Zn5Pd (Cmmm) by AM05 => electronic density of states near the Fermi level (within about 0.2 eV) 0.241 states/eV per atom
(001) Ni4Pt5 surface (C2/m), 22.7 Å film by PBEsol => electronic density of states near the Fermi level (within about 0.2 eV) 1.620 states/eV per atom, spin polarization near E_F -41.45 %, largest atomic spin magnetic moment 0.724 Bohr magnetons
Hf4CN (I41md), (110) surface, 5.3 Å film by vdW-DF2 => electronic density of states near the Fermi level (within about 0.2 eV) 0.872 states/eV per atom
FeMnTa2 (P4/mmm) by LDA => electronic density of states near the Fermi level (within about 0.2 eV) 0.717 states/eV per atom, average electron speed at the Fermi level 3.433 10⁵ m/s, spin polarization near E_F 53.86 %, largest atomic spin magnetic moment 0.839 Bohr magnetons
(100) InPt2Mg surface (I4/mmm), 10.4 Å film by HISS => electronic density of states near the Fermi level (within about 0.2 eV) 0.311 states/eV per atom
Mg5NiZn4 (P4/mmm), (110) surface, 9.0 Å film by PBEsol => electronic density of states near the Fermi level (within about 0.2 eV) 0.396 states/eV per atom
La2YSc (R3m), (11-20) surface, 3.5 Å film by r²SCAN => electronic density of states near the Fermi level (within about 0.2 eV) 2.205 states/eV per atom
Pd4CuSn (C2/m), (010) surface, 8.6 Å film by LDA => electronic density of states near the Fermi level (within about 0.2 eV) 0.431 states/eV per atom
AlPd2LaMg (P4/nmm) by MVS => electronic density of states near the Fermi level (within about 0.2 eV) 0.619 states/eV per atom
(11-20) Al4Cu3 surface (R-3m), 5.6 Å film by HSE06 => electronic density of states near the Fermi level (within about 0.2 eV) 0.292 states/eV per atom
(110) RhMnTe surface (F-43m), 6.4 Å film by HSE06 => electronic density of states near the Fermi level (within about 0.2 eV) 0.293 states/eV per atom, spin polarization near E_F 78.25 %, largest atomic spin magnetic moment 4.336 Bohr magnetons
(100) CuBaGe3 surface (I4mm), 6.8 Å film by HSE06 (remark: doubtful) => electronic density of states near the Fermi level (within about 0.2 eV) 0.372 states/eV per atom
TaSnTiS6 (Cm), freestanding sheet, 1 layer by BEEF-vdW => electronic density of states near the Fermi level (within about 0.2 eV) 0.312 states/eV per atom
(110) NiIr4Ru4 surface (I4/mmm), 11.3 Å film by vdW-DF3-opt2 => electronic density of states near the Fermi level (within about 0.2 eV) 1.200 states/eV per atom
(110) Zn3NbTi2 surface (P4/mmm), 6.0 Å film by r²SCAN => electronic density of states near the Fermi level (within about 0.2 eV) 1.216 states/eV per atom
RuIr3 (Pm-3m), (111) surface, 11.0 Å film by TM => electronic density of states near the Fermi level (within about 0.2 eV) 1.281 states/eV per atom
Mg2Pd (I4/mcm), (100) surface, 9.5 Å film by HISS => electronic density of states near the Fermi level (within about 0.2 eV) 0.355 states/eV per atom
(100) ZnTiZr4 surface (Cmmm), 10.8 Å film by r2SCAN+SOC => electronic density of states near the Fermi level (within about 0.2 eV) 1.410 states/eV per atom
(110) gallium-III surface (I4/mmm), 18.0 Å film by LDA => electronic density of states near the Fermi level (within about 0.2 eV) 0.405 states/eV per atom
Ba2Cu4Zn5 (C2/m), (001) surface, 12.4 Å film by r²SCAN => electronic density of states near the Fermi level (within about 0.2 eV) 0.474 states/eV per atom
Au2SiTe4, film with its surfaces parallel to the (101) planes, about 10 Å thick (on the ordered crystal's own axes) by PBEsol => electronic density of states near the Fermi level (within about 0.2 eV) 0.627 states/eV per atom
(0001) cobalt surface (P6/mmm), 10.4 Å film by PBEsol => electronic density of states near the Fermi level (within about 0.2 eV) 0.870 states/eV per atom, spin polarization near E_F -57.75 %, largest atomic spin magnetic moment 1.996 Bohr magnetons
(010) Sc2Fe2CSn2 surface (C2/m), 6.7 Å film by vdW-DF => electronic density of states near the Fermi level (within about 0.2 eV) 0.610 states/eV per atom, spin polarization near E_F 6.23 %, largest atomic spin magnetic moment 2.160 Bohr magnetons
(110) Zn2ScBa surface (P4/mmm), 5.0 Å film by r²SCAN => electronic density of states near the Fermi level (within about 0.2 eV) 0.880 states/eV per atom